crystal & symmetry & case & method & remark & result \\
\hline
Si-I & - & Sc interstitial ($\mathrm{Sc_{i}}$), ground-state structure at each charge state q & DFT-HSE06 & the spin is unsure & one third of the trace of the isotropic elastic dipole tensor, Tr(P)/3, in the 0 charge state (positive if the defect expands the lattice) 6.6 eV \\
3C-SiC & - & C-site Cl ($\mathrm{Cl_{C}}$), ground-state structure at each charge state q & DFT-r2SCAN & not checked against measurements & triply degenerate eigenvalue of the elastic dipole tensor (q = +1, E$_F$ = E$_v$, > 0 for dilatation of the crystal) 15.8 eV \\
Ta & Im-3m & vacancy of Ta & DFT-PBEsol & this method missed its lab check & isotropic elastic dipole (positive for lattice expansion) -10.1 eV \\
B2 RuAl & Pm-3m & Ga on Al's site & RPBE & not checked against measurements & isotropic elastic dipole (positive for lattice expansion) 0.8 eV \\
fcc Cu & - & substitutional Ag ($\mathrm{Ag_{Cu}}$) & DFT-r2SCAN & the same calculation in PBEsol missed its lab check & isotropic elastic dipole (positive for lattice expansion) 6.3 eV \\